Within DFT (PBEsol), a nitrogen atom occupying a phosphorus lattice site in chalcopyrite CdSnP₂ (site fraction 1/16) is found to have a theoretical gap between filled and empty levels of 0.125 eV.

Within HISS+SOC, a neutral tellurium vacancy defect (site 3 of 7) in Ge₂Sb₄STe₇ (space group Cm, #8) (periodic cell with 42 atoms) is found to have a theoretical gap between filled and empty levels of 0.120 eV.

Within r2SCAN+rVV10, a chromium atom occupying a silicon lattice site in MgSiO₃ post-perovskite (16.7% Cr doping) is found to have a theoretical gap between filled and empty levels of 0.671 eV.

A neutral phosphorus-on-gallium antisite (site 1 of 2) in InGa₂AlP₄ (space group Amm2, #38) (periodic cell with 32 atoms) was studied in PBEsol+D3(BJ), where its theoretical gap between filled and empty levels equals 0.000 eV.

A chlorine atom occupying a bromine lattice site in a sheet of LaBr₂ (site fraction 1/24) was studied in r2SCAN meta-GGA, where its theoretical gap between filled and empty levels equals 0.000 eV.

Within B3LYP, a nitrogen atom occupying an oxygen lattice site in scheelite-type CaMoO₄ (space group I4₁/a, #88) (12.5% N doping) is found to have a theoretical gap between filled and empty levels of 2.192 eV, a net spin moment of the cell of 1 μB and a largest spin moment on one atom of 0.560 μB.

Within HSE06 hybrid DFT, a neutral bismuth vacancy defect in Li₂MgCdBi₂ (space group P4̄m2, #115) (periodic cell with 24 atoms) is found to have a theoretical gap between filled and empty levels of 0.000 eV.

The neutral hydrogen interstitial in MnWO₄ (space group Cmcm, #63) (periodic cell with 36 atoms) was studied in optB88-vdW (remark: not the ground state), where its theoretical gap between filled and empty levels equals 0.455 eV.

Rh substituting for Ru in FeSi-type RuSi (space group P213) (1 in 16) was studied in HSE06 hybrid DFT, where its theoretical gap between filled and empty levels equals 0.000 eV and its largest spin moment on one atom equals 0.291 μB.

Within r2SCAN+SOC, a bismuth atom occupying a lead lattice site (next to 6 Te) in Pb₂SnSTe₂ (space group P3m1, #156) (site fraction 1/8) is found to have a theoretical gap between filled and empty levels of 0.000 eV.

A neutral silicon vacancy defect (site 7 of 7) in Si₁₁C (space group Pmm2, #25) (periodic cell with 48 atoms) was studied in HSE06 hybrid DFT (remark: doubtful: the moment doesn't fit the electron count, so bands are partly filled on this k-mesh), where its theoretical gap between filled and empty levels equals 0.000 eV, its net spin moment of the cell equals 1.5 μB and its largest spin moment on one atom equals 0.256 μB.

Within r2SCAN meta-GGA, a neutral O vacancy (3-fold site) in Sc6IrO12 (space group R-3) (38-atom cell) is found to have a theoretical gap between filled and empty levels of 0.489 eV.

A neutral strontium vacancy defect in Sr₂HFCl₂ (space group P4̄m2, #115) (periodic cell with 24 atoms) was studied in WC, where its theoretical gap between filled and empty levels equals 1.420 eV.

Within r2SCAN meta-GGA, In₇NP₃As₃ (space group Imm2, #44) is found to have a theoretical gap between filled and empty levels of 0.163 eV.

Er substituting for Al (4-fold site) in theta-Al2O3 (space group C2/m) (1 in 24) was studied in LC-ωPBE, where its theoretical gap between filled and empty levels equals 11.20 eV, its net spin moment of the cell equals 3 μB and its largest spin moment on one atom equals 2.955 μB.

InGa₅P₃Sb₃ (space group P1, #1) was studied in r2SCAN meta-GGA, where its theoretical gap between filled and empty levels equals 0.019 eV.

Mo₄Cr₂S₄AsSe₇ (space group Cm, #8) (intermediate pair) was studied in HSE06 hybrid DFT, where its theoretical gap between filled and empty levels equals 0.000 eV, its net spin moment of the cell equals 8 μB and its largest spin moment on one atom equals 2.716 μB.

Within BEEF-vdW, a substitutional chromium atom in BC8 Si (site fraction 1/64) (remark: doubtful: the moment doesn't fit the electron count, so bands are partly filled on this k-mesh) is found to have a theoretical gap between filled and empty levels of 0.000 eV.

Within optB88-vdW, Cs2SnCl4Br2 (space group I4/mmm) is found to have a theoretical gap between filled and empty levels of 2.156 eV.

A neutral Na vacancy in RbNa2Au3Bi2 (space group R-3m) (32-atom cell) was studied in PBEsol+D3, where its theoretical gap between filled and empty levels equals 0.000 eV.

Rb₃NiO₂ (space group P4₁2₁2, #92) was studied in GAM, where its theoretical gap between filled and empty levels equals 0.000 eV.

Li substituting for Cu (site 1 of 2) in kesterite Cu2ZnSnSe4 (space group I-4) (1 in 8) was studied in HISS, where its theoretical gap between filled and empty levels equals 1.558 eV.

Within r2SCANh, a neutral gallium vacancy defect (site 3 of 4) in InGa₂P₃ (space group P3m1, #156) (periodic cell with 36 atoms) is found to have a theoretical gap between filled and empty levels of 0.000 eV.

Within HSE06 hybrid DFT, Ba₂ZnSn (space group Fm3̄m, #225) (remark: doubtful) is found to have a theoretical gap between filled and empty levels of 0.145 eV.

Within LC-ωPBE, a ruthenium atom occupying a tungsten lattice site in 2H-WTe₂ (25% Ru doping) is found to have a theoretical gap between filled and empty levels of 0.000 eV.

Rb₂KVOF₅ (space group I4mm, #107) was studied in HSE06 hybrid DFT, where its theoretical gap between filled and empty levels equals 4.165 eV and its largest spin moment on one atom equals 1.039 μB.

A neutral sulfur-on-tellurium antisite (site 5 of 5) in Cd₂Hg₄STe₅ (space group P3m1, #156) (periodic cell with 36 atoms) was studied in HSE06 hybrid DFT, where its theoretical gap between filled and empty levels equals 0.000 eV.

Within DFT (PBEsol), a phosphorus atom occupying an arsenic lattice site (site 3 of 7) in In₆GaAs₇ (space group Cm, #8) (site fraction 1/21) is found to have a theoretical gap between filled and empty levels of 0.000 eV.

A platinum atom occupying a mercury lattice site in stannite-type Cu₂HgGeS₄ (site fraction 1/4) was studied in r2SCAN meta-GGA, where its theoretical gap between filled and empty levels equals 0.000 eV.

Within HSE06 hybrid DFT, a neutral As-on-Ga antisite (site 2 of 7) in Ga7As5Sb2 (space group Cm) (42-atom cell) is found to have a theoretical gap between filled and empty levels of 0.000 eV.

Within HSE06 hybrid DFT, Ta₃Nb₅P₈ (space group P1, #1) is found to have a theoretical gap between filled and empty levels of 0.071 eV.

Within r2SCAN+rVV10, IrMnO₄ (space group I4₁md, #109) is found to have a theoretical gap between filled and empty levels of 0.113 eV.